{"compound": "amorphous In-Ga oxide (In:Ga = 1:1)", "system": "O atom (bonded to 3 In and 1 Ga; 3.28 Å from the defect) at an O vacancy holding two H (charge +2; as one H on metal and a hydroxyl; the missing O was bonded to 1 In and 2 Ga; nearest metals Ga at 1.8 Å, Ga at 1.9 Å, In at 2.4 Å, Ga at 3.4 Å and In at 3.8 Å)", "method": "HSE06 on r2SCAN geometries", "remark": "such values missed their lab check; a learned potential made the glass", "quadrupole coupling C_Q of ¹⁷O [MHz]": 2.18}
{"compound": "amorphous Al₂O₃ with an amorphous HfO₂ overlayer", "system": "O atom (bonded to 3 Hf at 2.06 to 2.22 Å; 3.3 Å from the defect's centre; 2.6 Å into the amorphous HfO2 from the interface) at an O vacancy (charge +2; 0.3 Å into the amorphous Al2O3 from the interface) in a stack", "method": "PBEsol ΔSCF on HSE06 geometries", "remark": "atoms' shifts narrowly missed their lab check; one small model of the interface; includes a wider rearrangement of the stack; atoms move off their sites; the defect has rebonded away from its first site; not converged with the cell's size", "core-level O 1s binding-energy shift (relative to the mean line inside the amorphous HfO2 without the defect) [eV]": 0.75, "initial-state part of the O 1s shift (relative to the mean line inside the amorphous HfO2 without the defect) [eV]": 0.74}